Computed values

- Hf3ZrSe8, sheet, +1.5% uniaxial strain along a shortest lattice vector: r2SCAN meta-GGA ionization potential 5.94 eV
- Ge2MoCrTe6, two-dimensional structure: r2SCAN meta-GGA ionization potential 5.31 eV